Computed values

formula	symmetry	functional	frequency of the softest polar mode [cm⁻¹]
K2V3O8	P4bm	derived from displacements and Berry phases for the dielectric response (r2SCAN+U)	42
B2CrO6Sc	R-3	derived from displacements and Berry phases for the dielectric response (r2SCAN)	217
GdScO3 (gadolinium scandate)	Pnma	derived from displacements and Berry phases for the dielectric response (r2SCAN)	97
Co3Fe8O16Zn	P-4m2	derived from displacements and Berry phases for the dielectric response (r2SCAN+U)	319
perovskite gadolinium indate	-	derived from displacements and Berry phases for the dielectric response (r2SCAN)	84
Fe3Li5O10Sb2	P1	derived from displacements and Berry phases for the dielectric response (r2SCAN+U)	63
Gd3InO6	Ia-3	derived from displacements and Berry phases for the dielectric response (r2SCAN+rVV10)	286
FeInLi2O4	I-4m2	derived from displacements and Berry phases for the dielectric response (r2SCAN+U)	126